Calculated properties

Crystal & Space group & Functional & C33 [GPa] & C44 [GPa] & Voigt-Reuss-Hill Poisson ratio ν$_{VRH}$ & Polycrystalline longitudinal sound velocity [km s⁻¹] & Aggregate shear-wave velocity V$_S$ [km s⁻¹] & θ$_D$ from the mean sound velocity [K] \\
\hline
MoSi2-type Au2Al & I4/mmm & optPBE-vdW & 169.0 & 29.18 & 0.417 & 3.320 & 1.250 & 164.0 \\